DFT results

monoclinic ZrO₂ (P2₁/c, #14), S_O, charge +3, spin 1/2, on the O site with 3 Zr at a mean 2.09 Å, about C1 symmetry, nucleus: O with 4 Zr at 2.12 to 2.31 Å, 2.89 Å from the atom with the most spin
functional: r2SCAN on HSE06 geometries
remark: this charge is never the stable one
¹⁷O quadrupolar coupling constant C_Q: -0.70 MHz
Voronoi spin population of the atom: 0.026 electrons

Cl:Si₀.₅Ge₀.₅(100)-(2×1) with both atoms of every dimer singly Cl-terminated, surface Ge atom (bonded to H and 3 Si; 2.0 Å below the adsorbate-free surface's top heavy atom) beside reacted SiH3(NiPr2) (split into C6H16ClNSi (with Cl from the slab, with no bond to the surface) and H (on Ge)), coverage 0.82 per nm²
functional: r2SCAN ΔSCF on r2SCAN+rVV10 geometries
remark: its lab check passed, but had no case like this; one random arrangement of the alloy; a 3p hole stands in for the 3d one; other products may be lower
Ge 3d5/2 BE (vs. E_vac of the adsorbate-free surface, one-point calibration to experiment): 35.07 eV
ΔBE(Ge 3d5/2) vs. the substrate peak: 0.09 eV
initial-state Ge 3d5/2 chemical shift referenced to the substrate signal: -0.13 eV
final-state component of the Ge 3d5/2 CLS (referenced to the substrate line): 0.22 eV

C on Ga's site with added H near the interface of Al2O3 on cation-terminated In0.5Ga0.5As(001), 2.9 Å into the In0.5Ga0.5As from interface 1, the upper cation-terminated (001) face of In0.5Ga0.5As against Al2O3
functional: DFT (r2SCAN)
remark: one site in one model; shallow levels aren't counted; includes a wider rearrangement of the stack; the defect moves or rebonds away from this site
q (E_VBM ≤ E_F ≤ E_CBM, In₀.₅Ga₀.₅As): 0.00 e

a-Hf₂Si₂O₅N₂, reaction Si-O + HCl → Si-Cl + H-O of one molecule with one Si-O bond, at one 1.67 Å bond picked as typical, with the attacked Si bonded to 2 O and 2 N, and the leaving O to 2 Si at an angle of 129° to the bond
functional: r2SCAN+rVV10
remark: a learned potential made the glass; other bonds change too; the highest of 2 saddles; rough, as the saddle's unstable mode wasn't resolved
zero-point energy (ZPE) contribution to the transition state energy, referenced to the isolated molecule and the empty glass: 0.12 eV

bare (110) surface of rutile SnO₂, etch step *SnF2 + HF(g) → *SnF2-F + H (on 1 O) (HF splitting its H-F bond; once the site has reacted with 2 HF), 1.29 nm² cell
functional: r2SCAN+rVV10
remark: sensitive to the slab's thickness; charges from the smooth valence density
total Bader charge of the atoms that came from the gas (after the step, with any gaseous product gone): -0.08 e

hexagonal wurtzite ZnO(0001) surface hydroxylated with 5.6 bridge-bonded OH per nm², reaction O-H* + O-InMe2* → (O)2InMe* + CH4 (later ligand exchange; following O-H* + InMe3 → O-InMe2* + CH4; the grafted In is bonded to one O and one OH of the surface), 1.08 nm² cell
functional: transition-state theory on r2SCAN+rVV10
remark: this method missed its lab check on barriers; may be largely strain; the polar slab has an unscreened field
log10 k (s⁻¹) for barrier crossing starting from an intermediate, 100 °C: 2.7
log10 k (s⁻¹) for barrier crossing starting from an intermediate, 200 °C: 4.9
log10 k (s⁻¹) for barrier crossing starting from an intermediate, 300 °C: 6.3
log10 k (s⁻¹) for barrier crossing starting from an intermediate, 400 °C: 7.3

gas-phase abstraction Rh(EtCp)(chd) + Br → Rh(cyclo[CH2CHCHCHCHCH])(EtCp) + HBr, chd: 1,3-cyclohexadiene
functional: PBE0-D3(BJ)//ωB97X-D3(BJ)
remark: the same calculation in ωB97M-V missed its lab check on activation energies; the saddle lies below the separated products
enthalpic barrier at 298 K from infinitely separated reactants along the doublet reaction path: -43.8 kJ mol⁻¹

a-LaAlO₃, one Ar atom, at one cell's bottleneck, in a ring of 5 Al and 5 O atoms, centred 1.63 Å from the nearest atom of the undisturbed glass, closest contact Ar to O 2.51 Å
functional: r2SCAN+rVV10
remark: a learned potential made the glass; bonds of the glass change; one of the path's saddles is unconfirmed, so the barrier may be too low
length of the diffusive jump over the energy barrier: 4.5 Å
maximum net host-atom displacement Δr_max for the jump: 0.9 Å
single-hop migration barrier from the shallower site (coarser settings): 1.14 eV
ΔE‡ for that one hop from the deeper to the shallower site (coarser settings): 2.08 eV

N₂H₄* → NH₂NH* + H* on ethylbenzene-precovered Mo(321) (1.2 molecules/nm²), 1.67 nm² cell, PhEt: ethylbenzene
functional: harmonic transition-state theory on rev-vdW-DF2
remark: this method missed its lab check on clean surfaces' barriers
log10 of the forward rate coefficient in s⁻¹ at 200 °C: 9.3
log10 of the forward rate coefficient in s⁻¹ at 300 °C: 10.0
log10 of the forward rate coefficient in s⁻¹ at 400 °C: 10.4
log10 of the reverse rate constant in s⁻¹ at 300 °C, per site at unit coverages: -1.6

hafnon (HfSiO₄), (F_O + Ti_Hf) complex, charge -1, spin 1, about Cs symmetry, nucleus: O with 1 Si at 1.60 Å, 1 Ti at 2.11 Å and 1 Hf at 2.13 Å, 2.11 Å from the atom with the most spin
functional: hybrid DFT (HSE06)
isotropic ¹⁷O HFCC: 5.31 MHz
anisotropic part b of the ¹⁷O hyperfine interaction (A∥ = a_iso + 2b): -0.18 MHz
¹⁷O quadrupolar coupling constant C_Q: -2.62 MHz
electric field gradient asymmetry parameter: 0.69
Voronoi spin population of the atom: 0.041 electrons
s-orbital spin population in the atom's PAW sphere: -0.001 electrons

step RhCl(PF₃)₂* + H* → Rh(PF₃)₂* + HCl* on Rh(111) with a preadsorbed H coverage of 5.1 nm⁻², 1.57 nm² cell
functional: rev-vdW-DF2
remark: this method missed its lab check on clean surfaces' barriers; it may split as it lands; the barrier may be too low, as DFT didn't follow the whole path; DFT didn't follow the whole path
activation barrier with respect to the separately adsorbed reactants: 1.46 eV

(2×2)-O_fcc/Ir(111) at θ_O = 0.25, Ge atom (bonded to 4 Cl, and to O of the surface) of intact adsorbed GeCl4, coverage 0.98 per nm²
functional: RPBE ΔSCF on r2SCAN+rVV10 geometries
remark: its lab check passed, but had no case like this; a 3p hole stands in for the 3d one; at best metastable, as a reacted form is lower
Ge 3d5/2 binding energy (referenced to the Fermi level, calibrated to one measured line): 30.72 eV